Calculated properties

compound, functional, remark, result
orthorhombic AlGaN2(010) [wurtzite (10-10)]/trigonal CaMg2N2(0001) heterointerface, r2SCAN+rVV10 with HSE06 band edges, -, valence band offset ΔEv (positive if lower in CaMg2N2) -1.26 eV; conduction band offset ΔEc (positive if lower in CaMg2N2) -0.181 eV
Na–Cd2SeTe(110) interface, r²SCAN, -, γ_int -3.20 J m⁻²
"cubic CuI(110)/cubic BaSnO3(110), fit 4", r2SCAN+rVV10, -, interfacial work of separation 0.498 J m⁻²; minimum distance across the interface d_min 1.92 Å; interfacial dipole 0.196 eV
cubic LaB6(111)/tetragonal Ba2CaWO6(101), r2SCAN+rVV10, -, minimum distance across the interface d_min 2.49 Å; interfacial dipole 3.29 eV
monolayer ZrSe3 on Cu(111), r2SCAN+rVV10, the sheet didn't stay whole, unrelaxed work of separation W_sep 1.49 J m⁻²; interfacial spacing 2.33 Å; WF of the contact 4.96 eV; vacuum-level shift ΔE_vac upon sheet adsorption -0.00984 eV
hexagonal NbSe2(0001)/TiO2(100) (P4_2/mnm), r2SCAN+rVV10 with HSE06 band edges, this method failed a lab check: a barrier's change between two metals on one substrate, Schottky barrier height for electrons 0.826 eV; Schottky barrier height for holes 2.55 eV
Ag(111) on HfO2(110) (polar orthorhombic hafnia structure), r2SCAN+rVV10, -, interfacial separation 2.32 Å
"skutterudite IrAs3(100)/cubic AlSb(100) heterointerface, fit 2", r2SCAN+rVV10 with HSE06 band edges, -, valence band offset ΔEv (positive if lower in AlSb) 0.783 eV; conduction band offset ΔEc (positive if lower in AlSb) -0.0424 eV